Calculated properties

Calculations on WAl in Fd-3m with r²SCAN yield a bulk modulus of 216 GPa. Calculations on V6CN5 in P-3m1 with GGA-PBEsol yield a bulk modulus of 339 GPa. Calculations on LaPdSb in F-43m with GGA-PBEsol yield a bulk modulus of 88 GPa. With PET-MAD-S 1.6 (machine-learned potential), we obtain for AuAgCu2 in I4/mmm a bulk modulus of 124 GPa. With GGA-PBEsol, we obtain for Fe2CoZn in P4mm a bulk modulus of 176 GPa. Calculations on Ti2TaGe2Si4 in C222 with GGA-PBEsol yield a bulk modulus of 160 GPa. With GGA-PBEsol, we obtain for In3Ga2As2Bi3 in R3m a bulk modulus of 44 GPa. Calculations on Sr2Zn3CdO6 in C2 with SevenNet-l3i5 (machine-learned potential) yield a bulk modulus of 107 GPa.